Computed values

monoclinic V₂FeAuO₇ (space group C2), (001) biaxial strain, ε = +1.5% by PET-OMat-S (machine-learned potential) => average volume per atom 14 Å³/atom
rhombohedral NbHf (space group R-3m) by DFT (PBE) => D(E) averaged from about 0.2 eV below to about 0.2 eV above E_F 1.476 states/eV per atom, average band velocity magnitude at E_F 4.741 10⁵ m/s